| Compound | Theory | Remark | Hf-I bond length in the transition state (breaking bond) [angstrom] | Magnitude of the imaginary frequency at the transition state in the rigid-slab approximation [cm⁻¹] | Bader charge on the adsorbate in the transition state (net) [e] | ZPE correction to Ea,fwd [eV] |
|---|---|---|---|---|---|---|
| Hf(HI)(NH)I3* dissociation into Hf(NH)I3* and HI* on the Hf/N-terminated HfN(100) surface | rev-vdW-DF2 | freeing the products takes more than this barrier; a reactant or product has no intact minimum | 4.37 | 10 | -1.07 | -0.01 |